DFT results

YAg₂AlH₈ (I4̄)
functional: PET-MAD-S 1.6 (machine-learned potential)
K_0: 52 GPa

Hf3Nb3CN5 (P3m1)
functional: PET-OMat-S (machine-learned potential)
K_0: 262 GPa

CrTaC₂ (P4/mmm)
functional: MACE-MPA-0 (machine-learned potential)
K_0: 290 GPa

RhNiAl2 (P4/mmm)
functional: DFT (PBE)
K_0: 176 GPa